{"compound": "Ru(EtCp)2 adsorbed on bare W(110)", "system": "associative (non-dissociative) adsorption at 0.88 nm⁻²", "method": "vdW-DF2", "remark": "partly dissociated, with a bond stretched by over 18%", "shortest Ru-W bond length between adsorbate and surface [Å]": 2.48}